DFT results

PBE predicts that orthorhombic intermetallic Hf3Cr2Ga6 [Pmmn] has a net magnetization of 0.00 μB/atom.
PBEsol predicts that hexagonal As2CCa3Ti [P-6m2] has a net magnetization of 0.00 μB/atom.
PBE gives tetragonal cobalt copper cadmium nitride Co3Cu3Cd2N2 [P-4m2] ((001) plane strained biaxially by +2.4%, remaining dimensions unchanged) a net magnetization of 0.23 μB/atom.
HSE06 predicts that tetragonal magnesium manganese selenide MgMn3Se4 [P-4m2] has a net magnetization of 0.00 μB/atom.
r²SCAN gives orthorhombic MnO4RbSb [Pnma] a net magnetization of 0.00 μB/atom.
PBEsol gives A15 V3Ga [Pm-3n] a net magnetization of 0.04 μB/atom.
PBEsol gives trigonal tungsten titanium rhenium sulfide W2TiReS8 [P3m1] (uniaxial strain ε = -1% along [11-20]) a net magnetization of 0.00 μB/atom.
LDA (VWN) predicts that FePtPdNi [Pmmm] (-2.4% biaxial strain in the (001) plane) has a net magnetization of 1.14 μB/atom.